Relaxed structures from a DFT study of these cases:
- solid Y(thd)3(C7H10N2) (C7H10N2 has SMILES CN(C)c1ccncc1); molecular crystal, hypothetical packing copied from the Tb analogue
- gaseous Y(thd)3(C7H10N2) (C7H10N2 has SMILES CN(C)c1ccncc1); hypothetical packing copied from the Tb analogue

They can include metastable forms, forms that only their symmetry keeps from distorting, and reference structures, such as a clean host or a free molecule. Many lattices were held, and may come from another functional.

The crystal (YC40H67N2O6), relaxed in rev-vdW-DF2 with the lattice free:
{"group": "P2_1", "cell": {"a": 10.807, "b": 18.766, "c": 10.853, "beta": 110.92}, "sites": [["C", "2a", 0.0093, 0.4698, 0.4755], ["C", "2a", 0.0162, 0.8108, 0.9053], ["C", "2a", 0.0284, 0.1222, 0.5268], ["C", "2a", 0.0582, 0.4042, 0.9625], ["C", "2a", 0.0621, 0.195, 0.5377], ["C", "2a", 0.0842, 0.5941, 0.5723], ["C", "2a", 0.0896, 0.3662, 0.0952], ["C", "2a", 0.0911, 0.7753, 0.0227], ["C", "2a", 0.1032, 0.422, 0.2024], ["C", "2a", 0.109, 0.1161, 0.0413], ["C", "2a", 0.1173, 0.5142, 0.5769], ["C", "2a", 0.1371, 0.4871, 0.7164], ["C", "2a", 0.1449, 0.266, 0.7434], ["C", "2a", 0.1537, 0.1281, 0.2819], ["C", "2a", 0.1705, 0.676, 0.254], ["C", "2a", 0.1793, 0.7187, 0.0296], ["C", "2a", 0.1888, 0.2216, 0.6468], ["C", "2a", 0.2216, 0.3254, 0.1296], ["C", "2a", 0.2469, 0.8927, 0.3759], ["C", "2a", 0.2488, 0.5072, 0.5521], ["C", "2a", 0.2513, 0.6809, 0.163], ["C", "2a", 0.2644, 0.2701, 0.5833], ["C", "2a", 0.28, 0.1612, 0.7221], ["C", "2a", 0.2926, 0.6058, 0.1379], ["C", "2a", 0.3156, 0.9528, 0.0389], ["C", "2a", 0.3292, 0.1485, 0.1932], ["C", "2a", 0.3296, 0.8796, 0.6234], ["C", "2a", 0.3638, 0.9065, 0.505], ["C", "2a", 0.3697, 0.8906, 0.8638], ["C", "2a", 0.3716, 0.1619, 0.0859], ["C", "2a", 0.3768, 0.7254, 0.2327], ["C", "2a", 0.3845, 0.9141, 0.7464], ["C", "2a", 0.3996, 0.9861, 0.5138], ["C", "2a", 0.4233, 0.1631, 0.3205], ["C", "2a", 0.4306, 0.9328, 0.9932], ["C", "2a", 0.4532, 0.6894, 0.6673], ["C", "2a", 0.4725, 0.3831, 0.9045], ["C", "2a", 0.4853, 0.8631, 0.5049], ["C", "2a", 0.4954, 0.5001, 0.02], ["C", "2a", 0.4969, 0.189, 0.109], ["H", "2a", 0.005, 0.9854, 0.6264], ["H", "2a", 0.0103, 0.4523, 0.1804], ["H", "2a", 0.0204, 0.0895, 0.0464], ["H", "2a", 0.036, 0.4128, 0.4862], ["H", "2a", 0.0388, 0.9313, 0.0682], ["H", "2a", 0.0433, 0.4895, 0.7352], ["H", "2a", 0.0527, 0.1065, 0.2474], ["H", "2a", 0.0579, 0.368, 0.8828], ["H", "2a", 0.0756, 0.3081, 0.6899], ["H", "2a", 0.0757, 0.7903, 0.113], ["H", "2a", 0.0785, 0.6452, 0.2089], ["H", "2a", 0.0787, 0.1682, 0.9922], ["H", "2a", 0.0866, 0.9751, 0.511], ["H", "2a", 0.0933, 0.0854, 0.5979], ["H", "2a", 0.0952, 0.2323, 0.7949], ["H", "2a", 0.1264, 0.3968, 0.2994], ["H", "2a", 0.1348, 0.4449, 0.972], ["H", "2a", 0.1447, 0.7284, 0.2832], ["H", "2a", 0.1492, 0.1838, 0.3136], ["H", "2a", 0.1492, 0.0828, 0.981], ["H", "2a", 0.1614, 0.9267, 0.3687], ["H", "2a", 0.17, 0.4311, 0.7268], ["H", "2a", 0.1829, 0.4599, 0.2073], ["H", "2a", 0.1992, 0.3124, 0.5248], ["H", "2a", 0.2055, 0.5719, 0.0882], ["H", "2a", 0.2113, 0.5194, 0.7917], ["H", "2a", 0.214, 0.837, 0.3702], ["H", "2a", 0.2143, 0.0965, 0.3674], ["H", "2a", 0.2172, 0.2858, 0.0532], ["H", "2a", 0.2297, 0.648, 0.3456], ["H", "2a", 0.2305, 0.1256, 0.7711], ["H", "2a", 0.2317, 0.291, 0.8182], ["H", "2a", 0.2381, 0.5264, 0.4527], ["H", "2a", 0.2417, 0.9853, 0.963], ["H", "2a", 0.2461, 0.2974, 0.2247], ["H", "2a", 0.2654, 0.9046, 0.055], ["H", "2a", 0.2762, 0.9045, 0.2906], ["H", "2a", 0.2791, 0.4508, 0.5591], ["H", "2a", 0.302, 0.2397, 0.517], ["H", "2a", 0.3033, 0.3627, 0.138], ["H", "2a", 0.3063, 0.1528, 0.9846], ["H", "2a", 0.3149, 0.1282, 0.6568], ["H", "2a", 0.3217, 0.019, 0.5291], ["H", "2a", 0.3277, 0.5382, 0.6254], ["H", "2a", 0.3499, 0.2946, 0.6604], ["H", "2a", 0.3508, 0.5804, 0.2326], ["H", "2a", 0.3518, 0.7798, 0.2536], ["H", "2a", 0.3525, 0.9841, 0.1309], ["H", "2a", 0.3526, 0.6074, 0.075], ["H", "2a", 0.3679, 0.1838, 0.7988], ["H", "2a", 0.3801, 0.7007, 0.5693], ["H", "2a", 0.3882, 0.3691, 0.9346], ["H", "2a", 0.4003, 0.1544, 0.4093], ["H", "2a", 0.4106, 0.4873, 0.0499], ["H", "2a", 0.4109, 0.0031, 0.421], ["H", "2a", 0.4286, 0.3726, 0.4042], ["H", "2a", 0.4329, 0.4099, 0.8078], ["H", "2a", 0.4369, 0.6999, 0.3268], ["H", "2a", 0.438, 0.7291, 0.1708], ["H", "2a", 0.4396, 0.0378, 0.9076], ["H", "2a", 0.4428, 0.9618, 0.7511], ["H", "2a", 0.4563, 0.5279, 0.9243], ["H", "2a", 0.4638, 0.8057, 0.4974], ["H", "2a", 0.4702, 0.7004, 0.9733], ["H", "2a", 0.4769, 0.8338, 0.1055], ["H", "2a", 0.4877, 0.3789, 0.5801], ["H", "2a", 0.4942, 0.9975, 0.5942], ["N", "2a", 0.2049, 0.1241, 0.1746], ["N", "2a", 0.4146, 0.7034, 0.7701], ["O", "2a", 0.0082, 0.7435, 0.5382], ["O", "2a", 0.0242, 0.7969, 0.7927], ["O", "2a", 0.1651, 0.6319, 0.6643], ["O", "2a", 0.209, 0.6972, 0.9317], ["O", "2a", 0.2557, 0.8241, 0.6035], ["O", "2a", 0.3058, 0.8347, 0.8723], ["Y", "2a", 0.1856, 0.7483, 0.7309]]}

A free molecule (40 C, 67 H, 2 N, 6 O and 1 Y atoms), relaxed in rev-vdW-DF2:
116
pbc="F F F"
H 3.138 1.663 3.544
H 3.273 -2.659 3.028
H -2.497 -4.499 -0.766
H 3.797 1.763 -1.871
H -3.46 3.4 0.258
H 1.365 1.699 1.84
H 1.49 -2.406 1.359
H 4.097 1.167 5.558
H 5.356 1.289 4.295
H 5.657 0.34 5.773
H 5.472 -2.331 3.847
H 4.227 -2.597 5.102
H 5.735 -1.745 5.51
H -1.984 -5.573 -2.703
H -2.782 -5.166 -4.239
H -3.584 -4.777 -2.701
H 0.089 -4.279 -3.494
H -0.08 -2.585 -4.032
H -0.758 -3.914 -5.023
H -3.805 -2.342 -3.454
H -3.025 -2.776 -5
H -2.361 -1.447 -3.999
H -0.409 -3.174 3.005
H -1.222 -4.613 3.689
H -0.206 -4.773 2.231
H -2.625 -1.947 2.863
H -3.434 -3.373 3.586
H -4.02 -2.695 2.041
H -3.167 -5.644 2.523
H -2.214 -5.865 1.037
H -3.781 -5.009 0.98
H 1.027 4.053 -2.965
H 1.04 5.474 -1.882
H -0.03 4.082 -1.526
H 4.267 3.763 -1.004
H 3.582 3.879 -2.65
H 3.515 5.277 -1.554
H 2.713 3.77 1.034
H 0.943 3.905 0.794
H 2.006 5.302 0.452
H 4.499 -1.468 -0.177
H 4.929 -2.67 -1.428
H 3.245 -2.556 -0.832
H 5.523 0.339 -1.695
H 4.929 0.538 -3.369
H 5.866 -0.904 -2.919
H 3.077 -0.998 -4.26
H 2.385 -2.257 -3.202
H 4.065 -2.414 -3.804
H -2.966 4.659 2.078
H -3.558 4.206 3.693
H -4.4 3.606 2.248
H -4.135 1.201 3.082
H -3.351 1.845 4.551
H -2.524 0.603 3.561
H -0.642 3.771 2.767
H -0.495 2.106 3.402
H -1.325 3.365 4.365
H -1.927 1.876 -3.706
H -1.804 3.585 -3.21
H -3.053 3.091 -4.385
H -5.217 1.197 -1.963
H -3.95 0.48 -2.997
H -5.048 1.731 -3.659
H -5.044 3.641 -1.252
H -4.792 4.142 -2.938
H -3.608 4.608 -1.695
O -1.037 -1.73 -1.858
O -1.054 -1.992 0.863
O 0.707 1.829 -0.668
O 1.604 -0.679 -1.394
O -1.407 1.01 1.302
O -1.999 0.926 -1.396
C 2.816 0.724 3.097
C 2.89 -1.663 2.812
C -1.977 -3.553 -0.669
C 2.851 1.335 -1.56
C -2.815 2.536 0.144
C 3.393 -0.514 3.472
C 1.817 0.751 2.137
C 1.887 -1.524 1.868
C -1.619 -2.865 -1.849
C -1.694 -3.078 0.624
C 1.85 2.212 -1.093
C 2.685 -0.059 -1.684
C -2.203 2.012 1.301
C -2.709 1.959 -1.136
N 4.379 -0.596 4.415
N 1.341 -0.345 1.517
C 4.895 0.612 5.036
C 4.98 -1.882 4.729
C -2.607 -4.819 -3.208
C -0.583 -3.562 -3.994
C -2.835 -2.438 -3.968
C -0.92 -4.114 2.754
C -3.119 -2.903 2.64
C -2.869 -5.163 1.577
C 0.957 4.376 -1.913
C 3.439 4.179 -1.6
C 1.924 4.204 0.396
C 4.143 -1.976 -1.089
C 5.104 -0.193 -2.564
C 3.303 -1.703 -3.443
C -3.408 3.839 2.666
C -3.168 1.492 3.523
C -1.154 2.983 3.345
C -2.507 2.781 -3.479
C -4.49 1.409 -2.764
C -4.278 3.799 -2.026
C -1.924 -3.448 -3.242
C -2.158 -3.84 1.879
C 2.074 3.737 -1.065
C 3.826 -0.956 -2.201
C -2.498 2.606 2.693
C -3.503 2.513 -2.334
Y -0.353 -0.189 -0.337

A free molecule (40 C, 67 H, 2 N, 6 O and 1 Y atoms), relaxed in rev-vdW-DF2:
116
pbc="F F F"
H 2.097 -4.349 -1.853
H 4.958 -1.44 -0.334
H -3.235 0.98 -4.111
H 3.196 2.775 2.03
H -2.606 -1.491 3.375
H 0.379 -2.596 -1.649
H 3.107 0.157 -0.206
H 6.057 -3.472 0.363
H 6.474 -2.823 -1.251
H 6.71 -4.551 -0.9
H 3.935 -5.396 -2.599
H 3.717 -5.86 -0.886
H 5.329 -5.953 -1.647
H -3.446 3.141 -4.795
H -4.48 4.292 -3.918
H -4.777 2.547 -3.761
H -1.386 4.25 -3.715
H -1.313 4.423 -1.94
H -2.487 5.387 -2.888
H -4.624 2.766 -1.221
H -4.357 4.521 -1.41
H -3.192 3.528 -0.478
H -0.021 -2.125 -4.096
H -0.926 -2.764 -5.501
H -0.421 -1.052 -5.462
H -1.9 -2.976 -2.544
H -2.766 -3.601 -3.982
H -3.585 -2.49 -2.848
H -3.302 -2.072 -5.898
H -2.841 -0.355 -5.878
H -4.142 -0.949 -4.805
H 0.632 1.498 4.638
H 1.381 0.08 5.418
H 0.327 -0.134 3.983
H 4.267 1.658 3.6
H 2.931 2.596 4.328
H 3.611 1.193 5.184
H 3.854 -0.677 2.694
H 2.243 -1.429 2.851
H 3.258 -1.168 4.305
H 4.317 5.333 -0.153
H 4.664 3.848 0.759
H 3.341 4.932 1.279
H 1.234 5.17 -0.185
H 1.098 4.221 -1.689
H 2.28 5.563 -1.579
H 2.966 2.635 -2.386
H 4.433 2.475 -1.379
H 4.135 3.985 -2.281
H -1.747 -3.365 4.12
H -1.986 -4.973 3.403
H -3.202 -3.701 3.138
H -2.96 -4.123 0.604
H -1.741 -5.379 0.959
H -1.348 -4.031 -0.151
H 0.534 -3.195 3.02
H 0.71 -3.465 1.265
H 0.305 -4.833 2.348
H -1.542 2.26 3.925
H -3.088 3.151 3.953
H -2.19 2.952 2.416
H -5.163 2.169 2.897
H -5.109 0.569 2.105
H -4.287 1.964 1.35
H -4.231 -0.394 4.289
H -4.177 1.214 5.041
H -2.705 0.213 4.995
O -1.47 1.945 -1.475
O -0.981 -0.628 -2.279
O 0.912 0.404 1.632
O 1.295 1.98 -0.571
O -0.956 -1.648 0.5
O -1.921 0.854 1.132
C 2.387 -3.365 -1.489
C 3.967 -1.759 -0.651
C -2.519 0.862 -3.305
C 2.442 2.211 1.493
C -2.174 -1.094 2.463
C 3.723 -3.074 -1.119
C 1.416 -2.385 -1.378
C 2.922 -0.853 -0.579
C -2.291 1.964 -2.453
C -1.849 -0.368 -3.187
C 1.84 1.11 2.146
C 2.147 2.588 0.17
C -1.5 -1.988 1.607
C -2.38 0.268 2.174
N 4.718 -4.008 -1.204
N 1.652 -1.136 -0.929
C 6.052 -3.693 -0.72
C 4.403 -5.37 -1.601
C -3.987 3.309 -3.851
C -1.989 4.407 -2.806
C -3.853 3.542 -1.356
C -0.788 -1.889 -4.846
C -2.622 -2.722 -3.332
C -3.162 -1.196 -5.244
C 1.086 0.512 4.448
C 3.34 1.583 4.19
C 2.957 -0.745 3.332
C 3.853 4.503 0.403
C 1.804 4.737 -1.025
C 3.649 3.174 -1.715
C -2.121 -3.894 3.229
C -1.884 -4.303 0.768
C 0.141 -3.759 2.159
C -2.466 2.462 3.36
C -4.53 1.484 2.309
C -3.604 0.501 4.426
C -3.043 3.295 -2.645
C -2.123 -1.525 -4.167
C 2.319 0.646 3.536
C 2.878 3.758 -0.514
C -1.363 -3.482 1.962
C -3.24 1.158 3.091
Y -0.289 0.369 -0.345
